formula & symmetry & functional & colour CIELAB (L*) & colour CIELAB (a*) & colour CIELAB (b*) & colour CIELAB (C*) \\
\hline
Y2NiPt4Ga3 & P-4m2 & r2SCAN & 80 & -1 & 8 & 8 \\
lanthanum copper silicide (LaCu$_2$Si) & R-3m & r2SCAN & 77 & -4 & 9 & 10 \\
SrRuSi & P4/nmm & r2SCAN & 63 & 2 & -5 & 5 \\
Nb$_2$(PO$_4$)$_3$ & C2/c & r2SCAN & 34 & -1 & -4 & 4 \\